DFT-r2SCAN predicts that the (100) B20 RhSi surface has a surface energy of 1.52 J/m2.

DFT-r2SCAN predicts that the (131) HfMoTc surface [Cmcm] has a surface energy of 2.67 J/m2.

r2SCAN+rVV10 predicts that the (103) AgCuHgSiS$_4$ surface [I$\bar{4}$] has a surface energy of 0.57 J/m2.

DFT-r2SCAN predicts that the (110) YMg$_{11}$Ni surface [C2/m] (NSP calculation) has a surface energy of 0.83 J/m2.

r2SCAN+rVV10 gives the (203) C$_3$S$_2$ surface [Cmce] a surface energy of 0.13 J/m2.

r2SCAN+rVV10 gives the (001) surface of Ca3Ni2Ga9 [Immm] (no spin) a surface energy of 1.17 J/m2.

DFT-r2SCAN gives the (111) EuH$_2$ surface [Pnma] a surface energy of 0.69 J/m2.

DFT-r2SCAN gives the (111) surface of CuPd5Te8 [F-43m] (another cut) a surface energy of 0.39 J/m2.

DFT-r2SCAN gives the (211) MgIn$_2$S$_4$ surface [P4$_1$22] a surface energy of 0.57 J/m2.

r2SCAN+D4 predicts that the (001) GeNbTe$_6$ surface [Pm] has a surface energy of 0.19 J/m2.

DFT-r2SCAN predicts that the (101) surface of PtCd [P4/mmm] has a surface energy of 1.17 J/m2.

r2SCAN+rVV10 gives the (110) surface of Ba3Sb2O [Pbam] (remark: may be polar) a surface energy of 0.69 J/m2.

DFT-r2SCAN gives the (0001) NaGeSb surface [P6$_3$mc] a surface energy of 0.41 J/m2.

DFT-r2SCAN predicts that the (110) Y$_2$Cu$_3$Si surface [Pmm2] has a surface energy of 1.30 J/m2.

DFT-r2SCAN gives the (01$\bar{1}$1) Ti$_3$VGa$_2$N$_2$ surface [P3m1] a surface energy of 1.93 J/m2.

r2SCAN+rVV10 gives the (112) ScAu$_2$ surface [I4/mmm] a surface energy of 1.67 J/m2.

DFT-r2SCAN gives the (110) Hf$_3$Ru$_4$In surface [Im$\bar{3}$m] a surface energy of 2.37 J/m2.

DFT-r2SCAN gives the (10$\bar{1}$0) Ti$_3$PtC$_2$ surface [P6$_3$/mmc] a surface energy of 2.03 J/m2.

DFT-r2SCAN gives the (131) Er$_4$AlS$_2$ surface [Cmcm] a surface energy of 1.11 J/m2.

DFT-r2SCAN predicts that the (110) Zr$_4$ZnSi surface [P4/mcc] has a surface energy of 2.02 J/m2.

RPBE predicts that the (010) In$_2$AsTe$_3$ surface [Immm] has a surface energy of 0.03 J/m2.

DFT-r2SCAN gives B2CeRu3(21-31) surface [P6/mmm] a surface energy of 2.23 J/m2.

DFT-r2SCAN predicts that the (10$\bar{1}$7) Co$_3$Ru$_4$ surface [R$\bar{3}$m] has a surface energy of 2.63 J/m2.

r2SCAN+rVV10 predicts that the (21$\bar{3}$0) InSnS$_3$ surface [P$\bar{3}$1m] has a surface energy of 0.33 J/m2.

DFT-r2SCAN predicts that the (001) Mn$_4$FeGa surface [Cm] has a surface energy of 1.71 J/m2.

DFT-r2SCAN predicts that the (20$\bar{2}$5) Cs$_2$GeTe$_3$O$_{12}$ surface [R$\bar{3}$m] (remark: may be polar) has a surface energy of 1.18 J/m2.

DFT-r2SCAN gives the (20$\bar{2}$1) PdTl surface [P6$_3$/mmc] a surface energy of 0.80 J/m2.

DFT-r2SCAN predicts that the (121) spinel CuInSnS$_4$ surface [Imma] has a surface energy of 0.47 J/m2.

r2SCAN+rVV10 gives the (11$\bar{1}$) RbLiMoO$_4$ surface [Cc] (remark: may be polar) a surface energy of 0.60 J/m2.

DFT-r2SCAN predicts that the (111) CsGaO$_2$ surface [Fd$\bar{3}$m] (remark: perhaps lowered by a distortion) has a surface energy of 0.81 J/m2.

DFT-r2SCAN gives the (110) Ni$_8$Pd$_3$As$_4$ surface [Fm$\bar{3}$m] (NSP calculation) a surface energy of 1.52 J/m2.

DFT-r2SCAN gives the (121) GdAl$_4$ surface [Imma] a surface energy of 1.12 J/m2.